Calculated properties

formula & space group & theory & remark & energy of formation [eV per atom] \\
\hline
Hg$_2$SeTe & P3m1, No. 156 & DFT (PBE) & - & -0.15 \\
Ca$_3$CTe & Pm-3m, No. 221 & PET-OMat-S (machine-learned potential) & - & -0.57 \\
Cr4CN3 & Cmmm & DFT (PBEsol) & - & -0.36 \\
YScGa$_2$O$_6$ & P-3m1, No. 164 & DFT (PBEsol) & - & -2.80 \\
Hf$_3$Nb$_3$C$_4$ & P3m1, No. 156 & DFT (PBEsol) & - & -0.61 \\
B2 NbRu & - & r2SCAN meta-GGA & - & -0.21 \\
BaSrZr$_2$O$_6$ & Pmm2, No. 25 & DFT (PBE) & doubtful: it includes the strain energy of another functional's geometry & -3.26 \\
CaPbTi$_2$O$_6$ & Pmm2, No. 25 & DFT (PBEsol) & - & -2.82 \\